DFT results

When Ni-Ti-Cu-P glass (27 at.% Ti, 22 at.% Cu and 22 at.% P, balance Ni) is calculated with DFT (r2SCAN) (remark: a learned potential made the glass; the density missed its lab check), the modulus of elasticity is 115.335 GPa, the mean coordination by solid-angle shells is 11.517 and the mean bond length by solid-angle shells is 2.601 Å.

When amorphous Mo67Nb33 is calculated with DFT (r2SCAN) (remark: a learned potential made the glass), the modulus of elasticity is 110.949 GPa.

We ran DFT (r2SCAN) on Fe-B-Co glass (18 at.% B and 7 at.% Co, balance Fe) (remark: a learned potential made the glass; the density missed its lab check) and found that its modulus of elasticity is 155.391 GPa.

When Zr-Al glass (28 at.% Al, balance Zr) is calculated with DFT (r2SCAN) (remark: a learned potential made the glass), the modulus of elasticity is 84.509 GPa.

We ran DFT (r2SCAN) on Fe-B-Ni glass (14 at.% B and 9 at.% Ni, balance Fe) (remark: a learned potential made the glass) and found that its modulus of elasticity is 148.275 GPa.